Simulation summary

Within transition-state theory on HSE06-D3(BJ)//r2SCAN+rVV10, MoF6 adsorbed on (001)-oriented monoclinic HfO2 with an aminated surface of 3.8 NH2 bridges and 3.8 OH bridges per nm² (1.06 nm² slab cell, gas phase at 10 Pa) (remark: not checked against measurements; includes a surface proton's move; the slab has a lower form) is found to have a log10 of the equilibrium fractional coverage by the intact molecule, ignoring reactions (250 °C) of -1.8.

The reaction [C4H9S]* + Ru(acac)2(CO)2 → [C4H9S]Ru(acac)2(CO)* + CO (Ru(acac)2(CO)2 = bis(acetylacetonato)dicarbonylruthenium) at a full inhibitor layer of butanethiol (bound by BuSH → C4H9S* + ½ H2; 5.6 per nm²), less one molecule per cell, on clean TiN(100) surface (1.78 nm² slab cell, gas phase at 10 Pa) was studied in transition-state theory on optB88-vdW//r2SCAN+rVV10 (remark: not checked against measurements; a higher saddle may lie on the way; a structure isn't fully relaxed; from a constrained structure, not a true saddle; its electronic state is in doubt; the products lie above the transition state; the reference layer relaxed to a lower form; with estimated vibrations), where its log10 of the net rate per site in s⁻¹, ignoring competing reactions (150 °C) equals -36.6, its log10 of the net rate per site in s⁻¹, ignoring competing reactions (250 °C) equals -29.8 and its log10 of the net rate per site in s⁻¹, ignoring competing reactions (350 °C) equals -25.2.